Simulation summary

* Dy2O3 (space group Ia-3), Sn on Dy's site, on the 8a site with 6 O neighbours at a mean 2.28 Å: r2SCAN with HSE06 band edges (remark: this method missed its lab check) highest stable charge 1 e, lowest stable charge -1 e
* alpha-GeSe (space group Pnma, No. 62), interstitial Ru (Ru_i): HSE (remark: a lower state may be missing; a further charge may be stable; this method missed its lab check) highest stable charge 2 e, lowest stable charge -2 e
* monoclinic ZrO2, interstitial Fe (Fe_i): HSE (remark: a lower state may be missing; this method missed its lab check) highest stable charge 4 e, lowest stable charge -1 e
* zinc-blende AlP (space group F-43m, No. 216), Zr on the Al site (Zr_Al): DD-RSH-CAM (remark: a further charge may be stable; this method missed its lab check) highest stable charge 1 e, lowest stable charge 0.00 e
* CdI2-type HfS2, interstitial Cu (Cu_i): r2SCAN+rVV10 with HSE06 band edges (remark: a lower state may be missing) highest stable charge 1 e, lowest stable charge 0.00 e
* monoclinic ordered Sc0.125Al0.875N (space group Cm, No. 8), P on the Al site (P_Al), alloy with ordered site occupancy, 2a crystallographic site with 4 adjacent nitrogen atoms, 1.91 Å away on average: r2SCAN with HSE06 band edges (remark: a further charge may be stable) highest stable charge 2 e
* tetragonal TiBaO3 (space group P4mm, No. 99), interstitial Mo (Mo_i): HSE (remark: the perfect host is probably unstable at 0 K; a lower state may be missing; a further charge may be stable; this method missed its lab check) highest stable charge 6 e, lowest stable charge 0.00 e
* triclinic ordered Hf0.5Zr0.5O2 (space group P-1, No. 2), Cu on the Hf site (Cu_Hf), alloy with an ordered atomic arrangement: HSE (remark: the carriers may be the host's own; a charge may not be stable; a further charge may be stable; this method missed its lab check) highest stable charge 3 e
* periclase (MgO), Gd on the Mg site (Gd_Mg): r2SCAN with HSE06 band edges (remark: a further charge may be stable; this method missed its lab check) highest stable charge 1 e, lowest stable charge 0.00 e
* ZrSiO4 (space group I41/amd), Al on Zr's site: DD-RSH-CAM (remark: this method missed its lab check) highest stable charge 1 e, lowest stable charge -1 e
* cristobalite-like GeSe2 (space group I-42d, No. 122), As on the Ge site (As_Ge): DD-RSH-CAM (remark: this method missed its lab check) highest stable charge 1 e, lowest stable charge -1 e
* o-HfO2 (space group Pca21, No. 29), interstitial Ru (Ru_i): r2SCAN with HSE06 band edges (remark: a lower state may be missing; the carriers may be the host's own; a charge may not be stable; a further charge may be stable) highest stable charge 5 e
* monoclinic Al7BN8 (space group Cm, No. 8), Ge on the B site (Ge_B), alloy with an ordered atomic arrangement: HSE (remark: this method missed its lab check) highest stable charge 1 e, lowest stable charge -1 e
* B-Ta2O5 (space group C2/c), Cu on Ta's site: DD-RSH-CAM (remark: the carriers may be the host's own; a charge may not be stable; a further charge may be stable; this method missed its lab check) highest stable charge 4 e
* zinc-blende Ge0.5Si0.5, Ce on the Si site (Ce_Si): r2SCAN with HSE06 band edges (remark: a further charge may be stable; not checked against measurements) highest stable charge 1 e, lowest stable charge -1 e
* CuAu-ordered Ga0.5Al0.5As (space group P-4m2, No. 115), Be on the Ga site (Be_Ga), alloy with an ordered atomic arrangement: r2SCAN with HSE06 band edges (remark: this method missed its lab check) highest stable charge 0.00 e, lowest stable charge -1 e
* cubic Y2O3, Ce on the Y site (Ce_Y), site 8a, first coordination shell 6 × O, average site–O distance 2.28 Å: r2SCAN with HSE06 band edges (remark: not checked against measurements) highest stable charge 1 e
* 2H-WS2, Sn on the W site (Sn_W): HSE (remark: a lower state may be missing) highest stable charge 0.00 e
* α-TeO2 (space group P41212, No. 92), As on the O site (As_O): r2SCAN with HSE06 band edges (remark: a further charge may be stable; this method missed its lab check) highest stable charge 3 e, lowest stable charge -1 e
* rhombohedral GeTe, interstitial Cu (Cu_i): DD-RSH-CAM (remark: a lower state may be missing; this method missed its lab check) highest stable charge 1 e, lowest stable charge 0.00 e
* bixbyite In2O3 (space group Ia-3, No. 206), Se on the O site (Se_O): HSE (remark: a further charge may be stable; the carriers may be the host's own; a charge may not be stable) highest stable charge 6 e
* wurtzite GaN, interstitial Cl (Cl_i): r2SCAN with HSE06 band edges (remark: a lower state may be missing; a further charge may be stable) highest stable charge 1 e, lowest stable charge -1 e
* cubic ordered In0.75Al0.25As (space group P-43m, No. 215), interstitial B (B_i), alloy with an ordered atomic arrangement: DD-RSH-CAM (remark: a charge may not be stable; a lower state may be missing; this method missed its lab check) highest stable charge 3 e
* 4H-SiC (space group P63mc), interstitial Co: HSE (remark: a lower state may be missing; a further charge may be stable; this method missed its lab check) highest stable charge 1 e, lowest stable charge -1 e
* hexagonal La2O3 (space group P-3m1, No. 164), Cd on the La site (Cd_La): r2SCAN with HSE06 band edges (remark: a further charge may be stable; this method missed its lab check) highest stable charge 1 e, lowest stable charge -3 e
* zinc-blende CdS, interstitial Ta (Ta_i): HSE (remark: a lower state may be missing; a further charge may be stable; this method missed its lab check) highest stable charge 5 e, lowest stable charge 0.00 e
* zinc-blende InP (space group F-43m, No. 216), interstitial Co (Co_i): r2SCAN+rVV10 with HSE06 band edges (remark: a lower state may be missing; a charge may not be stable; a further charge may be stable) highest stable charge 2 e
* tetragonal ordered Ge0.25Si0.75 (space group P-4m2, No. 115), Be on the Ge site (Be_Ge), alloy with an ordered atomic arrangement: HSE (remark: a further charge may be stable; this method missed its lab check) highest stable charge 0.00 e, lowest stable charge -2 e
* cubic AlSb (space group F-43m, No. 216), C on the Sb site (C_Sb): DD-RSH-CAM (remark: this method missed its lab check) highest stable charge 0.00 e, lowest stable charge -1 e
* GaAl7N8 (space group Cm), Mo on Al's site, an ordered alloy, on the 4b site with 4 N neighbours at a mean 1.89 Å: HSE highest stable charge 3 e
* zinc-blende AlAs (space group F-43m), C on Al's site: HSE (remark: this method missed its lab check) highest stable charge 1 e, lowest stable charge -1 e
* 2H-MoS2, As on the S site (As_S): DD-RSH-CAM (remark: this method missed its lab check) highest stable charge 0.00 e, lowest stable charge -1 e